DFT results

compound & space group & case & method & remark & result \\
\hline
beta-Ga$_2$O$_3$ & - & oxygen-indium pair ($\mathrm{O_{i}}$–$\mathrm{In_{Ga}}$), charge -1, spin 1/2, on the Ga site with 6 O at a mean 2.00 Å, about C1 symmetry, nucleus: Ga with 6 O at 1.85 to 2.10 Å, 3.36 Å from the atom with the most spin & r2SCAN on HSE06 geometries & this charge is never the stable one & e²qQ/h for ⁶⁹Ga -24.7 MHz; net unpaired spin inside the atomic Voronoi polyhedron -0.002 electrons \\
wurtzite GaN & P6$_3$mc, No. 186 & vacancy-beryllium pair ($\mathrm{V_{Ga}}$–$\mathrm{Be_{Ga}}$), charge -1, spin 3/2, about C1 symmetry, nucleus: Ga with 4 N at 1.93 to 1.96 Å, 4.75 Å from the atom with the most spin & DFT-HSE06 & - & e²qQ/h for ⁶⁹Ga 11.4 MHz; asymmetry parameter η 0.22; net unpaired spin inside the atomic Voronoi polyhedron -0.004 electrons; s-orbital spin population in the atom's PAW sphere -0.006 electrons; local p-channel spin population (PAW-sphere projection) -0.011 electrons; d-orbital spin population in the atom's PAW sphere 0.009 electrons \\